Calculations on Hf₂Se₃ (space group R3̄) with SCAN (remark: doubtful: it includes the strain energy of another functional's geometry) yield a formation energy of -1.4 eV/atom. With r2SCAN, we obtain for Cs₂F₈MgTl₂Zn (space group Amm2) a formation energy of -2.8 eV/atom. With r2SCAN, we obtain for Ag₄Ge₅Si₃Zr₄ (space group I4mm) a formation energy of -0.4 eV/atom. With MS-B86bl, we obtain for AlRu₃Sc₂ (space group Cmmm) (remark: doubtful: it includes the strain energy of another functional's geometry) a formation energy of -0.5 eV/atom. Calculations on CaHfIr (space group P4/nmm) with PET-OMat-S (machine-learned potential) yield a formation energy of -0.7 eV/atom. Calculations on Ti2Ni2AlBi (space group I-42d) with SOGGA yield a formation energy of -0.4 eV/atom. Calculations on Cd₃Mg₂S₄Se (space group R3m) with HSE06 yield a formation energy of -1.1 eV/atom. With RPA@r2SCAN, we obtain for Si3GeC2 (space group Cmc21) a formation energy of 0.0 eV/atom. With AM05, we obtain for CuGaHf₂ (space group Fm3̄m) a formation energy of -0.3 eV/atom. With SOGGA11, we obtain for Co₃IrPt₄Si₄ (space group I4̄2m) a formation energy of -0.5 eV/atom. Calculations on Co₃GeNiSi₃Ti₂ (space group P1) with HSE06 yield a formation energy of -0.4 eV/atom. With PET-MAD-S 1.6 (machine-learned potential), we obtain for Au₄InSc₅ (space group P4/mmm) a formation energy of -0.8 eV/atom. With HSE06, we obtain for Al₄CuIr₃ (space group P4/mmm) (remark: doubtful: it includes the strain energy of another functional's geometry) a formation energy of -0.9 eV/atom. Calculations on CoFeNi₃ (space group I4mm) with HSE06 (remark: doubtful: it includes the strain energy of another functional's geometry) yield a formation energy of -0.1 eV/atom. Calculations on CuGaSnSiO6 (space group R3) with MACE-MPA-0 (machine-learned potential) yield a formation energy of -1.8 eV/atom. With r2SCAN, we obtain for Zr2Ni4InGa (space group P-3m1) a formation energy of -0.5 eV/atom.